The (100) surface of SrAl4 [I4/mmm] (4.4 Å film) was studied in PBE (remark: doubtful: it includes the strain energy of another functional's geometry), where its surface energy γ equals 0.92 J/m2.

A (100) slab of zirconium oxide (ZrO2) [#29] (slab thickness = 5.3 Å) was studied in PBEsol (remark: doubtful: it includes the strain energy of another functional's geometry), where its surface energy γ equals 1.28 J/m2. Experimentally, ZrO2 (amorphous) has a mean surface energy of 0.7 J/m² (surface enthalpy, derived from experimental data).

Within r2SCAN, a (001) slab of barium nickel arsenide (BaNi2As2) [#12] (slab thickness = 11.7 Å) (remark: doubtful: it includes the strain energy of another functional's geometry) is found to have a surface energy γ of 0.66 J/m2.

Within PBEsol, a (11-20) slab of tantalum vanadium carbide (TaVC) [#156] (slab thickness = 6.0 Å) is found to have a surface energy γ of 3.72 J/m2.

Within EAM (force field), the (010) surface of TiMoCo [Ima2] (5.8 Å film) is found to have a surface energy γ of 2.05 J/m2.

an ordered Ge0.5Si0.5O2(100) slab [#65] (slab thickness = 12.1 Å) was studied in PBEsol, where its surface energy γ equals 1.23 J/m2.

an ordered Sr0.5Ca0.5H2(100) slab [#31] (slab thickness = 9.3 Å) was studied in optB88-vdW (remark: doubtful: it includes the strain energy of another functional's geometry), where its surface energy γ equals 0.74 J/m2.

Within MACE-MPA-0 (machine-learned potential), an intermetallic HfW(100) slab [#65] (slab thickness = 6.7 Å) is found to have a surface energy γ of 2.13 J/m2.